Calculations on Co5Ge (Cmmm) with r²SCAN yield a bulk modulus K of 182 GPa.
Calculations on Fe5O8 (P2_1/c) with r²SCAN+U yield a bulk modulus K of 194 GPa.
With r²SCAN, we obtain for GeN (P3m1) a mass density of 4.92 g cm⁻³, a decomposition energy ΔE_d (compound minus competing phases) of 191 meV/atom and a cohesive energy per atom of 4.29 eV/atom.
With r²SCAN+rVV10, we obtain for the (11-26) surface of V3Tc3MnRu (R3m) a surface energy γ of 3.5 J/m².